DFT results

Task: estimate the optB88-vdW//rev-vdW-DF2 result for CH3 adsorbed on Al-terminated Al3Ta(110) precovered with 8.6 Cl per nm² (supercell area of 1.4 nm²) (remark: the same calculation in rev-vdW-DF2 missed its lab check on clean surfaces; the surface itself rearranges; the layer rearranges into a lower form than its reference; may include a further rebuilding of the surface).
Answer: adsorption energy E_ads (negative = bound) -1.20 eV and coverage-induced change in adsorption energy from the clean surface (positive if weaker) 0.94 eV

Task: estimate the rev-vdW-DF2 result for SiH4 adsorbed at 4.0 N(CH3)2 nm⁻² precoverage on the Si-terminated tetragonal WSi2(112) surface (supercell area of 1.24 nm²) (remark: this method missed its lab check on clean surfaces).
Answer: adsorption energy E_ads (negative = bound) -0.24 eV and coverage-induced change in adsorption energy from the clean surface (positive if weaker) -0.01 eV

Q: What does r2SCAN+rVV10//rev-vdW-DF2 give for SiH3N(CH3)2 adsorbed on Si-terminated PtSi(011) (axes b < a < c) precovered with 3.8 CH2CHCH2 per nm² (supercell area of 1.58 nm²) (remark: the same calculation in rev-vdW-DF2 missed its lab check on clean surfaces)?
A: The adsorption energy E_ads (negative = bound) is -0.46 eV.

Task: estimate the r2SCAN+rVV10 result for Mo(CO)6 on the bare titanium (0001) surface (adsorbed as the whole molecule, 0.84 per square nanometre) (remark: this method missed its lab check; may include a change of the slab's magnetic state; the slab's magnetism is unchecked; the slab's magnetism is probably much exaggerated; at best metastable, as a reacted form is lower in r2SCAN+rVV10).
Answer: adsorption energy (negative if bound) -11.40 eV

Q: What does optB88-vdW//rev-vdW-DF2 give for Ir(CH2CHCH2)3 adsorbed on Ir(111) precovered with 3.7 NH per nm² (1.61 nm² cell) (remark: the same calculation in rev-vdW-DF2 missed its lab check on clean surfaces; the layer rearranges into a lower form than its reference; the search may have missed a lower arrangement of the layer)?
A: The adsorption energy E_ads (negative = bound) is -0.82 eV.

Q: What does rev-vdW-DF2 give for H2O adsorbed on Ru(0001) precovered with 0.6 cymene per nm² (1.59 nm² cell, cymene: p-cymene) (remark: this method missed its lab check on clean surfaces)?
A: The adsorption energy E_ads (negative = bound) is -0.55 eV.

Task: estimate the RPBE//rev-vdW-DF2 result for AlH(CH3)2 adsorbed on Al/Ni-terminated NiAl(110) precovered with 3.2 CH2CHCH2 per nm² (0.94 nm² cell) (remark: the same calculation in rev-vdW-DF2 missed its lab check on clean surfaces).
Answer: adsorption energy E_ads (negative = bound) -0.45 eV and coverage-induced change in adsorption energy from the clean surface (positive if weaker) 0.61 eV

Task: estimate the r2SCAN+rVV10 result for MoCl5 adsorbed on aminated monoclinic HfO2(001), with 3.8 bridging NH2 and 3.8 bridging OH per nm² (coverage 0.95 per nm², intact) (remark: not checked against measurements; partly dissociated, with a bond stretched by over 18%; the surface is metastable, as it has a lower form).
Answer: adsorption energy (negative if bound) -1.97 eV

Task: estimate the r2SCAN+rVV10//rev-vdW-DF2 result for ScBr3_ad on the Al3Sc(111) facet terminated by both Al and Sc in the presence of 16.4 preadsorbed aluminum atoms per nm² (supercell area of 1.16 nm²) (remark: the same calculation in rev-vdW-DF2 missed its lab check on clean surfaces; the surface itself rearranges).
Answer: adsorption energy E_ads (negative = bound) -2.79 eV and coverage-induced change in adsorption energy from the clean surface (positive if weaker) 0.58 eV

Q: What does rev-vdW-DF2//r2SCAN+rVV10 give for GaMe3 adsorbed on GaN(0001), with three Cl for every four top Ga atoms (adsorbed as the whole molecule, 0.95 per square nanometre) (remark: not checked against measurements; partly dissociated, with a bond stretched by over 18%; the slab has an unscreened polarization field; at best metastable, as a reacted form is lower in r2SCAN+rVV10; a bond of the surface opens)?
A: The adsorption energy (negative if bound) is -0.46 eV.

Q: What does RPBE-D3//r2SCAN+rVV10 give for SiMe4 adsorbed on hydroxylated β-Ga2O3(010), with 5.8 terminal OH and 5.8 bridging OH per nm² (adsorbed as the whole molecule, 0.73 per square nanometre) (remark: not checked against measurements)?
A: The adsorption energy (negative if bound) is -0.50 eV.

Q: What does rev-vdW-DF2 give for Ru(acac)2(CO)2 adsorbed on Al-terminated RuAl(100) precovered with 11.2 H per nm² (1.61 nm² cell, acac: acetylacetonate) (remark: this method missed its lab check on clean surfaces)?
A: The adsorption energy E_ads (negative = bound) is -5.19 eV and the coverage-induced change in adsorption energy from the clean surface (positive if weaker) is -0.68 eV.

Q: What does r2SCAN+rVV10//rev-vdW-DF2 give for MoO2(acac)2 adsorbed on Mo(110) precovered with 5.7 CH3 per nm² (1.75 nm² cell, acac: acetylacetonate) (remark: the same calculation in rev-vdW-DF2 missed its lab check on clean surfaces)?
A: The adsorption energy E_ads (negative = bound) is -4.33 eV.

Task: estimate the RPBE//rev-vdW-DF2 result for adsorbed CH3NH2 on Si/Ti-terminated Ti5Si3(0001) (remark: the same calculation in rev-vdW-DF2 missed its lab check; the program warned about an electronic state).
Answer: adsorption energy E_ads (negative = bound) -0.85 eV and formation energy relative to CH4(g), NH3(g) and H2(g) 0.31 eV

Q: What does rev-vdW-DF2//r2SCAN+rVV10 give for trisilylamine adsorbed on chlorinated rutile TiO2(110), with 2.6 terminal Cl and 2.6 bridging Cl per nm² (adsorbed as the whole molecule, 0.87 per square nanometre) (remark: not checked against measurements; depends on the slab's thickness; at best metastable, as a reacted form is lower in r2SCAN+rVV10)?
A: The adsorption energy (negative if bound) is -0.79 eV.

Task: estimate the ωB97M-V//r2SCAN+rVV10 result for SF6 on Si0.5Ge0.5(100) with Si–OH and Ge–H on every dimer, arranged on alternate sides of the row (adsorbed as the whole molecule, 0.82 per square nanometre) (remark: not checked against measurements; one random arrangement of the alloy; at best metastable, as a reacted form is lower in r2SCAN+rVV10).
Answer: adsorption energy (negative if bound) -0.26 eV

Task: estimate the r2SCAN+rVV10//rev-vdW-DF2 result for atomic I adsorbed on Si-terminated MnP-type RhSi(011) (axes b < a < c) precovered with 4.4 PF3 per nm² (supercell area of 1.58 nm²) (remark: the same calculation in rev-vdW-DF2 missed its lab check on clean surfaces).
Answer: adsorption energy E_ads (negative = bound) -2.33 eV and coverage-induced change in adsorption energy from the clean surface (positive if weaker) 0.26 eV

Q: What does RPBE//rev-vdW-DF2 give for c-C(CCH2)CHCHCHCH on CoSi2(110) with mixed Co/Si termination (remark: the same calculation in rev-vdW-DF2 missed its lab check)?
A: The adsorption energy E_ads (negative = bound) is -1.23 eV and the formation energy relative to CH4(g) and H2(g) is 9.61 eV.

Q: What does RPBE//rev-vdW-DF2 give for C2H5-precovered Rh(111) (5.0 C2H5 per nm²) with adsorbed RhCl3 (supercell area of 1.01 nm²) (remark: the same calculation in rev-vdW-DF2 missed its lab check on clean surfaces; an adsorbed state may be short-lived; it may split as it lands)?
A: The adsorption energy E_ads (negative = bound) is -1.39 eV and the coverage-induced change in adsorption energy from the clean surface (positive if weaker) is 1.70 eV.

Task: estimate the r2SCAN+rVV10 result for SiH3(NMe2) adsorbed on Si(111), with one F on each top Si atom (adsorbed as the whole molecule, 0.87 per square nanometre) (remark: not checked against measurements; an idealized termination).
Answer: adsorption energy (negative if bound) -0.43 eV

Q: What does rev-vdW-DF2 give for CH3 on nickel-terminated δ-Ni2Si(100) (axes b < a < c) with a pre-existing chlorine coverage of 5.7 atoms per nm² (supercell area of 1.05 nm²) (remark: this method missed its lab check on clean surfaces)?
A: The adsorption energy E_ads (negative = bound) is -2.23 eV and the coverage-induced change in adsorption energy from the clean surface (positive if weaker) is -0.05 eV.

Q: What does optB88-vdW//rev-vdW-DF2 give for atomic I adsorbed on Pt(111) (remark: the same calculation in rev-vdW-DF2 missed its lab check)?
A: The adsorption energy E_ads (negative = bound) is -2.88 eV and the formation energy relative to HI(g) and H2(g) is -1.80 eV.

Q: What does optB88-vdW//rev-vdW-DF2 give for a HI surface species on tetragonal MoSi2(110) with Mo and Si in the outermost layer (remark: the same calculation in rev-vdW-DF2 missed its lab check)?
A: The adsorption energy E_ads (negative = bound) is -0.81 eV.

Q: What does RPBE-D3//r2SCAN+rVV10 give for CH4 adsorbed on graphite(0001) (adsorbed as the whole molecule, 0.77 per square nanometre)?
A: The adsorption energy (negative if bound) is -0.15 eV.

Task: estimate the RPBE-D3//r2SCAN+rVV10 result for RuCp2 adsorbed on fluorinated bixbyite Y2O3(111), with 9.3 F per nm² (coverage 0.52 per nm², intact) (remark: not checked against measurements; one of several forms of this termination).
Answer: adsorption energy (negative if bound) -0.48 eV

Task: estimate the rev-vdW-DF2 result for CF2 adsorbed on Cu(100) bearing a half-monolayer c(2×2) Cl adlayer in fourfold hollow sites (adsorbed as the whole molecule, 0.99 per square nanometre) (remark: not checked against measurements; a bond of the surface opens).
Answer: adsorption energy (negative if bound) -0.29 eV

Q: What does HSE06-D3//r2SCAN+rVV10 give for GaMe3 adsorbed on AlN(10-10), with one OH on each top Al and one H on each top N (adsorbed as the whole molecule, 1.08 per square nanometre) (remark: not checked against measurements; the surface is metastable, as it has a lower form)?
A: The adsorption energy (negative if bound) is -1.00 eV.

Q: What does r2SCAN+rVV10//rev-vdW-DF2 give for SiBr2I2 adsorbed on Si-terminated ZrSi2(021) (axes c < a < b) (remark: the same calculation in rev-vdW-DF2 missed its lab check; some starts fell apart, so it may be short-lived)?
A: The adsorption energy E_ads (negative = bound) is -0.74 eV and the E_f (vs. HBr(g), SiH4(g), HI(g), H2(g)) is -3.67 eV.

Q: What does RPBE//rev-vdW-DF2 give for CH3 on dmap-covered Al-terminated θ-CuAl2(001) (3.3 dmap per nm²) (1.83 nm² cell, dmap: 1-dimethylamino-2-propoxide) (remark: the same calculation in rev-vdW-DF2 missed its lab check on clean surfaces)?
A: The adsorption energy E_ads (negative = bound) is -2.21 eV.

Q: What does r2SCAN+rVV10 give for PH3 adsorbed on α-cristobalite SiO2(101) with 4.9 NH2 per nm² (adsorbed as the whole molecule, 0.61 per square nanometre) (remark: not checked against measurements; the surface is metastable, as it has a lower form)?
A: The adsorption energy (negative if bound) is -0.30 eV.

Task: estimate the RPBE-D3//r2SCAN+rVV10 result for XeF2 adsorbed on bare In0.5Ga0.5As(110) (coverage 0.69 per nm², intact) (remark: the same calculation in r2SCAN+rVV10 missed its lab check; the alloy is an ordered stand-in; at best metastable, as a reacted form is lower in r2SCAN+rVV10).
Answer: adsorption energy (negative if bound) -0.47 eV

Task: estimate the rev-vdW-DF2//r2SCAN+rVV10 result for OH adsorbed on β-Si3N4(0001) carrying 6.0 Cl atoms and 6.0 NH groups per square nanometre (adsorbed as the whole molecule, 0.67 per square nanometre) (remark: not checked against measurements; at best metastable, as a reacted form is lower in r2SCAN+rVV10).
Answer: adsorption energy (negative if bound) -0.51 eV